Al4NPSb2 in R3m by revTPSS → density of states within about 0.2 eV of the Fermi level 0.130 states/eV per atom
Mn₂CoGe in P4/mmm, -3% isotropic strain within the (001) plane by DFT-PBEsol → density of states within about 0.2 eV of the Fermi level 1.016 states/eV per atom, mean Fermi velocity 2.235 10⁵ m/s, spin polarisation near the Fermi level -5.90 %, largest spin moment on one atom 2.045 μB, magnetocrystalline anisotropy per volume (positive for an easy axis) 0.359 MJ/m³, orbital moment of the most magnetic element 0.017 μB
Ir₅Al in P4/mmm, fixed Au₅Al cell by DFT-r2SCAN → density of states within about 0.2 eV of the Fermi level 1.303 states/eV per atom
Y₃C₂ in R3̄m, +1.6% biaxial strain parallel to (112̄0), zero out-of-plane strain by DFT-r2SCAN → density of states within about 0.2 eV of the Fermi level 0.250 states/eV per atom
VHfCN in R3m by r2SCAN+SOC → density of states within about 0.2 eV of the Fermi level 0.441 states/eV per atom, mean Fermi velocity 4.055 10⁵ m/s
ScNbRuIn in P4mm, +1.6% uniaxial strain along [100], other dimensions held by mTASK → density of states within about 0.2 eV of the Fermi level 0.694 states/eV per atom, mean Fermi velocity 2.651 10⁵ m/s
NiAg₂CuAl₄ in P3m1 by DFT-r2SCAN → density of states within about 0.2 eV of the Fermi level 0.193 states/eV per atom
Zr₃NbIn₂C₂ in P3m1 by LAK → density of states within about 0.2 eV of the Fermi level 0.334 states/eV per atom
Pu₂Rh₂In in P4/mbm by DFT (LDA) → density of states within about 0.2 eV of the Fermi level 2.868 states/eV per atom, spin polarisation near the Fermi level 79.67 %, largest spin moment on one atom 4.810 μB
TiPt₄Cu in F4̄3m, fixed TiCo₄Cu cell by DFT-r2SCAN → density of states within about 0.2 eV of the Fermi level 0.493 states/eV per atom, shear modulus (Hill average) 231.8 GPa, Young's modulus (Hill average) 631.8 GPa, elastic constant C11 986.2 GPa, elastic constant C12 659.9 GPa, elastic constant C44 293.2 GPa
Pd5SnPb in P4/mmm, on the lattice of Pd5SnGe by vdW-DF → density of states within about 0.2 eV of the Fermi level 0.200 states/eV per atom
Co3NP in Cmcm by DFT-PBEsol → density of states within about 0.2 eV of the Fermi level 0.307 states/eV per atom, shear modulus (Hill average) 106.0 GPa, Young's modulus (Hill average) 282.3 GPa, Poisson's ratio (Hill average) 0.332, longitudinal speed of sound in a polycrystal 7.300 km/s, transverse speed of sound in a polycrystal 3.664 km/s
Fe₄Pt₃Mn in Pmmm by DFT-PBEsol → density of states within about 0.2 eV of the Fermi level 1.009 states/eV per atom, spin polarisation near the Fermi level -24.18 %, shear modulus (Hill average) 72.94 GPa, Young's modulus (Hill average) 193.0 GPa, largest spin moment on one atom 3.112 μB, Poisson's ratio (Hill average) 0.323
TiNbSn2As2 in P4mm by revTPSS → density of states within about 0.2 eV of the Fermi level 0.332 states/eV per atom
Ta₄Pd in I4/m by BEEF-vdW → density of states within about 0.2 eV of the Fermi level 0.918 states/eV per atom
BaRh₂Sn in Pmmn by r2SCAN+D3(BJ)+SOC → density of states within about 0.2 eV of the Fermi level 0.557 states/eV per atom, energy relative to the R-3m structure 15.52 meV/atom